[r2SCAN] monoclinic Al2Au6Pd (No. 12): real part of the relative permittivity at 633 nm = -12, imaginary dielectric function ε2(633 nm) = 12
[r2SCAN] tetragonal Al2Au2Pr (No. 129): real part of the relative permittivity at 633 nm = -4.4, imaginary dielectric function ε2(633 nm) = 11
[r2SCAN] tetragonal FeGe2Zr2 (No. 127): real part of the relative permittivity at 633 nm = 3.9, imaginary dielectric function ε2(633 nm) = 17
[r2SCAN] tetragonal In2Pd5Sn (No. 139): real part of the relative permittivity at 633 nm = -5.7, imaginary dielectric function ε2(633 nm) = 8.2
[r2SCAN] monoclinic Ag2Al (No. 8): real part of the relative permittivity at 633 nm = -11, imaginary dielectric function ε2(633 nm) = 20
[r2SCAN] tetragonal CuInPd6 (No. 123): real part of the relative permittivity at 633 nm = -10, imaginary dielectric function ε2(633 nm) = 19
[r2SCAN] B2 nickel beryllide: real part of the relative permittivity at 633 nm = -4.9, imaginary dielectric function ε2(633 nm) = 17
[r2SCAN] Ru5Pt4 (I4/mmm): real part of the relative permittivity at 633 nm = -31, imaginary dielectric function ε2(633 nm) = 38
[r2SCAN] rhombohedral Ge7Ir3Sc (No. 167): real part of the relative permittivity at 633 nm = 16, imaginary dielectric function ε2(633 nm) = 25
[r2SCAN] hexagonal Ga2Rh3Y (No. 191): real part of the relative permittivity at 633 nm = -4.5, imaginary dielectric function ε2(633 nm) = 19
[r2SCAN] tetragonal AgCFeY2 (No. 123): real part of the relative permittivity at 633 nm = 4.6, imaginary dielectric function ε2(633 nm) = 15
[r2SCAN] orthorhombic PtRh5Zr6 (No. 71): real part of the relative permittivity at 633 nm = -4.7, imaginary dielectric function ε2(633 nm) = 10
[r2SCAN] orthorhombic Au5Zn2 (No. 72): real part of the relative permittivity at 633 nm = -15, imaginary dielectric function ε2(633 nm) = 12
[r2SCAN] FeCoGaAl (Pmmm): real part of the relative permittivity at 633 nm = 0.62, imaginary dielectric function ε2(633 nm) = 17
[r2SCAN] tetragonal LaMnNiSi2 (No. 119): real part of the relative permittivity at 633 nm = 4.8, imaginary dielectric function ε2(633 nm) = 17
[r2SCAN] orthorhombic Pt3Y2Zn (No. 69): real part of the relative permittivity at 633 nm = 1.1, imaginary dielectric function ε2(633 nm) = 15
[r2SCAN] Ni5Si3 (P63/mcm): real part of the relative permittivity at 633 nm = 0.83, imaginary dielectric function ε2(633 nm) = 19
[r2SCAN] tetragonal Pd4Pt4Sb (No. 139): real part of the relative permittivity at 633 nm = -13, imaginary dielectric function ε2(633 nm) = 24
[r2SCAN] C15 Ni2Zr: real part of the relative permittivity at 633 nm = -13, imaginary dielectric function ε2(633 nm) = 26
[r2SCAN] tetragonal YZr8 (No. 139): real part of the relative permittivity at 633 nm = -5.8, imaginary dielectric function ε2(633 nm) = 17
[r2SCAN] trigonal BaGa2LaPd2 (No. 164): real part of the relative permittivity at 633 nm = -8.7, imaginary dielectric function ε2(633 nm) = 8.9
[r2SCAN] K8Au2OSe (Cmmm): real part of the relative permittivity at 633 nm = 3.6, imaginary dielectric function ε2(633 nm) = 0.99
[r2SCAN] hexagonal Cu3Ga2Sc (No. 194): real part of the relative permittivity at 633 nm = -7.0, imaginary dielectric function ε2(633 nm) = 19
[r2SCAN] Fe2Co3Al (Cmmm): real part of the relative permittivity at 633 nm = 1.2, imaginary dielectric function ε2(633 nm) = 23
[r2SCAN] monoclinic GaS2SeY4 (No. 10): real part of the relative permittivity at 633 nm = -0.04, imaginary dielectric function ε2(633 nm) = 9.4
[r2SCAN] La2C2Cl (C2/c): real part of the relative permittivity at 633 nm = 3.3, imaginary dielectric function ε2(633 nm) = 8.9
[r2SCAN] cubic scandium monoxide (ScO) (No. 225): real part of the relative permittivity at 633 nm = -12, imaginary dielectric function ε2(633 nm) = 1.9
[r2SCAN] monoclinic LaNiSn (No. 12): real part of the relative permittivity at 633 nm = 2.9, imaginary dielectric function ε2(633 nm) = 15
[r2SCAN] MgZr6In (Pm-3): real part of the relative permittivity at 633 nm = -9.9, imaginary dielectric function ε2(633 nm) = 21
[r2SCAN] orthorhombic AuCa3N (No. 62): real part of the relative permittivity at 633 nm = 0.44, imaginary dielectric function ε2(633 nm) = 2.4
[r2SCAN] cubic AgCa6RhSr2 (No. 225): real part of the relative permittivity at 633 nm = -6.0, imaginary dielectric function ε2(633 nm) = 7.5
[r2SCAN] monoclinic PS5Sc6 (No. 12): real part of the relative permittivity at 633 nm = -3.6, imaginary dielectric function ε2(633 nm) = 2.3